At the r2SCAN+rVV10 level, Pt₃Bi₄ intermetallic (space group C2/m) shows a Pt-5d N(E_F) per eV per Pt atom of 0.30, a Bi-6s N(E_F) per eV per Bi atom of 0.050 and a Bi-6p N(E_F) per eV per Bi atom of 0.46. At the DFT (r2SCAN) level, TiAu₂Zn₆ intermetallic (space group C2/m) shows a Ti-3d N(E_F) per eV per Ti atom of 1.40, an Au-5d N(E_F) per eV per Au atom of 0.069 and a Zn-3d N(E_F) per eV per Zn atom of 0.006. At the DFT (r2SCAN) level, CaLaPd₂Ge₄ (calcium lanthanum palladium germanide) (space group Amm2) shows a Ca-3d N(E_F) per eV per Ca atom of 0.24, a La-5d N(E_F) per eV per La atom of 0.53, a La-4f N(E_F) per eV per La atom of 0.087, a Pd-4d N(E_F) per eV per Pd atom of 0.24, a Ge-4s N(E_F) per eV per Ge atom of 0.057 and a Ge-4p N(E_F) per eV per Ge atom of 0.33. According to DFT (r2SCAN), CuRh₅Se₈ (copper rhodium selenide) (space group F4̄3m) has a Cu-3d N(E_F) per eV per Cu atom of 0.14, a Rh-4d N(E_F) per eV per Rh atom of 0.60 and a Se-4p N(E_F) per eV per Se atom of 0.36.